Calculated properties

Crystal; Case; Theory; Remark; Result
gas-phase reaction Ir(acac)(chd) → Ir(chd) + acac; acac: acetylacetonato, chd: 1,3-cyclohexadiene; r2SCAN-D4//PBE0-D3(BJ); not checked against measurements; reaction enthalpy for bond cleavage at 298 K 492.5 kJ mol⁻¹
a-InGaZnO₄ model prepared by cooling at 3 K/ps; "Ga atom (neighbours O at 1.79, 1.84, 1.89 and 1.95 Å; H at 2.09 Å; nearest metal Ga at 2.90 Å; 2.09 Å from the defect) at interstitial H (charge 0; as H on metal; nearest metals Zn at 1.8 Å, Ga at 2.1 Å, Ga at 2.4 Å, Ga at 2.6 Å and Ga at 3.3 Å)"; r2SCAN; "a learned potential made the glass; the structure isn't a minimum in HSE06; this method's Ga and In couplings were 30 to 70% too small in two measured radicals; the isotropic part lacks core polarization; this form is never the stable one in HSE06"; "⁶⁹Ga isotropic hyperfine coupling constant -102 MHz; ⁶⁹Ga hyperfine tensor principal component with the smallest absolute value -97.0 MHz; intermediate-magnitude principal value of the ⁶⁹Ga hyperfine tensor -104 MHz; principal value of A(⁶⁹Ga) with the largest magnitude -105 MHz"
bare Ru(0001); "reaction Ru(chd)(CO)3 → C9H7O3Ru* + H* (by C-H scission; Ru(chd)(CO)3 = tricarbonyl(1,3-cyclohexadiene)ruthenium) at a full inhibitor layer of acetylacetone (enol) (bound by Hacac → C5H7O2* + ½ H2; 2.5 per nm²), 1.57 nm² cell, gas at 10 Pa"; transition-state theory on r2SCAN+rVV10; "not checked against measurements; assumes that the H is carried off; the inhibitors move aside, over an unknown barrier; with estimated vibrations"; "log₁₀ of the net reaction rate per surface site (s⁻¹) at 150 °C, side reactions ignored -12.7; log₁₀ of the net reaction rate per surface site (s⁻¹) at 250 °C, side reactions ignored -11.1; log₁₀ of the net reaction rate per surface site (s⁻¹) at 350 °C, side reactions ignored -9.9"
amorphous 1:2:1 indium-gallium-zinc oxide; "Zn atom (neighbours O at 1.87, 1.95 and 1.96 Å; nearest metal Ga at 2.98 Å; 1.88 Å from the defect) at an O vacancy (charge +1; the missing O was bonded to 2 Ga and 1 Zn; nearest metals Ga at 1.9 Å, Zn at 1.9 Å, Ga at 1.9 Å, Ga at 3.1 Å and Ga at 3.3 Å)"; r2SCAN; "not checked against measurements; a learned potential made the glass; the structure isn't a minimum in HSE06; the isotropic part lacks core polarization; this form is never the stable one in HSE06"; "isotropic ⁶⁷Zn hyperfine coupling constant 31.1 MHz; ⁶⁷Zn hyperfine principal value (smallest in magnitude) 24.3 MHz; ⁶⁷Zn hyperfine principal value (intermediate in magnitude) 26.4 MHz; principal ⁶⁷Zn hyperfine coupling constant of largest magnitude 42.6 MHz"